Simulation summary

| compound | case | theory | remark | energetic span δE, max(E_j − E_i) with state j after state i, desorption included [eV] |
|---|---|---|---|---|
| hydroxylated monoclinic HfO2(-111) surface with terminal and bridging OH densities of 2.3 and 2.3 nm⁻², respectively | reaction O-H* + (O)2Hf(NMe2)2* → (O)3Hf(NMe2)* + HNMe2 (later ligand exchange; following O-H* + Hf(NMe2)4 → O-Hf(NMe2)3* + HNMe2 and then O-H* + O-Hf(NMe2)3* → (O)2Hf(NMe2)2* + HNMe2; the grafted Hf is bonded to four O of the surface), 1.31 nm² simulation cell | RPBE//r2SCAN+rVV10 | r2SCAN+rVV10 missed its lab check on barriers; may be largely strain; the path ends above the lowest product, and the step's own rise may be far lower | 1.29 |